With SCAN+rVV10, we obtain for MgCd2Zn2O5 [I-4m2] ((001) in-plane biaxial strain of -1.6%) a theoretical smallest direct gap of 0.691 eV.

With DFT-r2SCAN, we obtain for RbSeO2F [P21/m] (+0.8% biaxial strain in the (001) plane) (remark: doubtful) an electron effective mass of 1.20 m_e.

Calculations on Cu6Si2O7 [C2/m] with AM05 yield a theoretical band gap of 0.28 eV.

With DFT-r2SCAN, we obtain for PtMoO4 [Pnc2] (remark: doubtful: the average over energy may be far from the value at the Fermi level itself, and can even change the other way) a density of states within about 0.4 eV of the Fermi level of 0.304 states/eV per atom.

Calculations on Zr2InB [R-3m] with MACE-MPA-0 (machine-learned potential) (remark: without LO-TO splitting) yield a highest zone-center phonon of 409 cm-1.

Calculations on C6HBr2N3O6 [C2] with HSE06+D3(BJ) yield a theoretical smallest direct gap of 3.760 eV.

With rVV10, we obtain for W6SeS3 [Amm2] a density of states within about 0.2 eV of the Fermi level of 0.755 states/eV per atom.

With PET-OMAD-S (machine-learned potential), we obtain for CsNa2Cl3 [P-3m1] (remark: without LO-TO splitting) a highest zone-center phonon of 210 cm-1.